compound, space group, case, theory, remark, result
boron nitride, "F-43m, no. 216", "diffusion of interstitial Sb, zinc-blende, q=+3", hybrid DFT (HSE06), "r2SCAN's barrier changed by -0.38 eV from the smaller supercell to the larger, so it may not be converged in the cell's size", energy barrier for three-dimensional migration 6.29 eV
Y7Ru2Te2(001) surface, "Imm2, no. 44", terminated by Te (out of Y2Te) over 2 Y, DFT (r2SCAN), -, WF 3.41 eV
Hf5TiN6(10-1) surface, "C2/m, no. 12", terminated by Hf5TiN6 over Hf5TiN6, DFT (r2SCAN), -, mean in-plane tensile surface stress 4.6 N/m
Ag1.5Cu0.5O, "Pn-3m, no. 224", configurationally random alloy, DFT (r2SCAN), -, avg. NN spacing (Cu–O) 1.81 angstrom; avg. NN spacing (Ag–O) 2.08 angstrom
BaIn2(P2O7)2(010) surface, "C2/c, no. 15", "terminated by half a layer of O over half a layer of Ba, 2 P, half a layer of O and 2 O, from the bulk band edges", hybrid DFT (HSE06), -, ionization potential (IP) 7.82 eV
Mn3(SeO3)4, "P-1, no. 2", -, hybrid DFT (HSE06), -, calculated monolayer bandgap E_g 2.34 eV
tungstenite (tungsten disulfide), "P63/mmc, no. 194", H interstitial (H_i), r2SCAN+rVV10 with HSE06 band edges, -, ε(+1/0) − E_v 0.98 eV; E_c − ε(+1/0) 0.60 eV; ε(0/-1) − E_v 1.18 eV; E_c − ε(0/-1) 0.40 eV
Ca2Zn6Ga(0001) surface, "P-3m1, no. 164", terminated by half a layer of Ga over Ca, DFT (r2SCAN), -, Δz of surface Ga (positive away from the slab center) -1.01 angstrom
ordered CdTe0.8S0.2(01-120) surface, "R3m, no. 160", terminated by Cd5Te4S over Cd5Te4S, r2SCAN+rVV10, -, mean E_surf 0.36 J m⁻²; directionally averaged mean tensile surface stress f 0.3 N/m
Ba4Ge3S9Cl2, P63, "(10-10) surface, ending in S (out of BaS) over half a plane of Cl, Ba (out of BaS) and S, from the bulk band edges", r2SCAN+rVV10, -, ionization potential (IP) 6.86 eV
Nb5Ni4P4, I4/m, "(110) surface, ending in Ni over NbNiP", DFT (r2SCAN), -, surface formation energy 2.09 J m⁻²
hexagonal gallium nitride, -, N–Mn defect pair (N_i–Mn_Ga), DFT (r2SCAN), -, ε(+2/+1) − E_v 0.37 eV; ε(+1/0) − E_v 0.68 eV; ε(0/-1) − E_v 2.09 eV
Ba8IrPt3, "R-3m, no. 166", -, r2SCAN+rVV10, -, calculated monolayer bandgap E_g 0.00 eV
C14H18O12S2Zn(10-1) surface, "P-1, no. 2", "terminated by O (out of CH2O2S) over H2O (out of H4O), 2 H (out of H4O), CH2OS (out of CH2O2S) and C, from the bulk band edges", r2SCAN+rVV10, -, E_vac − E_CBM 4.05 eV
hexagonal MnPtGa(10-10) surface, -, terminated by half a layer of Mn over PtGa, DFT (r2SCAN), -, Δz of surface Mn (positive away from the slab center) -0.32 angstrom
Sr3P6O6N8, "P-3, no. 147", substitutional C impurity at the O site (C_O), r2SCAN with HSE06 band edges, -, number of unpaired electrons (q = -2) 0.00